DFT results

* hcp Tc (P63/mmc, no. 194), (10-10) facet, 7.1 Å thick film: rev-vdW-DF2 (remark: doubtful: it includes the strain energy of another functional's geometry) surface energy 2.89 J/m2
* CuPt-ordered InAlP2 (R3m, no. 160), (11-20) facet, 4.0 Å thick film: MACE-MPA-0+D3(BJ) (machine-learned potential) surface energy 0.79 J/m2
* TiSiN2O (Cc, no. 9), (010) facet, 8.7 Å thick film: DFT-PBEsol surface energy 1.59 J/m2
* HfWFe2 (P4/mmm, no. 123), (110) facet, 8.5 Å thick film: MACE-MPA-0 (machine-learned potential) surface energy 2.15 J/m2
* Pb2SSe (P4mm, no. 99), (110) facet, 12.3 Å thick film: DFT-PBEsol surface energy 0.24 J/m2
* NaBiS2 (R-3m, no. 166), (11-20) facet, 6.0 Å thick film: WC (remark: doubtful: it includes the strain energy of another functional's geometry) surface energy 0.68 J/m2
* Zr3N2 (R-3c, no. 167), (0001) facet, 7.9 Å thick film: DFT (LDA) (remark: doubtful: it includes the strain energy of another functional's geometry) surface energy 2.75 J/m2
* orthorhombic PdSi, (100) facet, 8.3 Å thick film: DFT-PBEsol surface energy 1.81 J/m2
* VSnO4 (Cmmm), (100) surface, 6.5 Å film: DFT-PBEsol surface energy 0.78 J/m2
* Li2AgSb (Cmcm, no. 63), (100) facet, 4.0 Å thick film: DFT-PBE surface energy 0.42 J/m2
* NiP (Pbca), (010) surface, 3.4 Å film: DFT-PBEsol surface energy 0.89 J/m2
* KF (Fm-3m, no. 225), (001) facet, 8.1 Å thick film: DFT-PBEsol surface energy 0.19 J/m2
* BeZn3S3Se (R3m, no. 160), (11-20) facet, 7.5 Å thick film: PET-MAD-S 1.6 (machine-learned potential) surface energy 0.42 J/m2
* 2H-AlP, (11-20) facet, 3.9 Å thick film: DFT (LDA) (remark: doubtful: it includes the strain energy of another functional's geometry) surface energy 0.91 J/m2
* GeC5 (P3m1, no. 156), (11-20) facet, 6.9 Å thick film: SCAN (remark: doubtful: it includes the strain energy of another functional's geometry) surface energy 1.20 J/m2
* LiFeN (P63mc), (11-20) surface, 8.8 Å film: BLYP (remark: doubtful: it includes the strain energy of another functional's geometry) surface energy 1.47 J/m2
* Ga2AsSb (P3m1, no. 156), (11-20) facet, 6.3 Å thick film: DFT-PBE surface energy 0.41 J/m2
* Fe3Co2Ni (Cmmm, no. 65), (100) facet, 7.8 Å thick film: DFT-PBE surface energy 2.19 J/m2
* In4GaP5 (Imm2, no. 44), (100) facet, 8.2 Å thick film: PET-OMat-S (machine-learned potential) surface energy 0.58 J/m2
* Pb5S3SeTe (R3m), (11-20) surface, 8.6 Å film: DFT (r2SCAN) (remark: doubtful: it includes the strain energy of another functional's geometry) surface energy 0.26 J/m2
* GeSe2 (I-42d, no. 122), (110) facet, 8.5 Å thick film: PET-MAD-S 1.6 (machine-learned potential) surface energy 0.49 J/m2
* MgCd2S3 (Imm2, no. 44), (010) facet, 18.4 Å thick film: DFT-PBEsol surface energy 0.45 J/m2
* ZrTiSi4 (Amm2, no. 38), (010) facet, 5.4 Å thick film: DFT (LDA) (remark: doubtful: it includes the strain energy of another functional's geometry) surface energy 2.33 J/m2
* TiCoSi (Pnma, no. 62), (001) facet, 3.4 Å thick film: DFT-PBE surface energy 2.41 J/m2